[r2SCAN+rVV10 with HSE06 band edges] Fd-3m YIr2(110) on Cc Cu2GeS3(010) (remark: this method failed a lab check: a barrier's change between two metals on one substrate): n-type Schottky barrier = 0.542 eV, p-type Schottky barrier = 0.688 eV
[r2SCAN+rVV10] Pm-3m ZrRu(100) on Fm-3m TiN(100): ideal work of separation = 2.94 J/m², d_min (film–substrate) = 2.14 angstrom, work function difference (ZrRu minus TiN) = 1.31 eV
[a dielectric-dependent hybrid+SOC] β-AlGa0.5In0.5O3–β-Ga0.75Al1.25O3 heterointerface, strained to β-Al0.5Ga1.5O3 (001) (remark: this method failed a lab check: barrier for holes): hole barrier from β-AlGa0.5In0.5O3 into β-Ga0.75Al1.25O3 = 0.346 eV
[r2SCAN+rVV10] RuB2(001) [Pmmn]/La2SiO5(10-1) [P2_1/c] interface: d_min (film–substrate) = 2.06 angstrom, interfacial dipole shift = 0.522 eV
[r2SCAN+rVV10 with HSE06 band edges] K2Pt(110) [Fm-3m]/CuInS2(110) [I-42d] heterostructure: hole barrier from K2Pt into CuInS2 = -0.0750 eV, electron barrier from CuInS2 into K2Pt = 0.562 eV
[r2SCAN+rVV10 with HSE06 band edges] GaS monolayer contacted by Sb(0001) (remark: this method failed a lab check: a barrier's change between two contacts, against spectra): n-type Schottky barrier = 0.591 eV, p-type Schottky barrier = 2.68 eV
[r2SCAN+rVV10] SrMoO4(001) [I4_1/a]/SrZnF4(001) [I4_1/a] interface: ideal work of separation = 1.34 J/m², d_min (film–substrate) = 2.48 angstrom, interfacial dipole shift = -0.227 eV
[r2SCAN+rVV10 with HSE06 band edges] Sc2O3(100) [Ia-3]/SnTe(100) [Fm-3m] heterostructure: hole barrier from Sc2O3 into SnTe = -3.76 eV, electron barrier from SnTe into Sc2O3 = 1.67 eV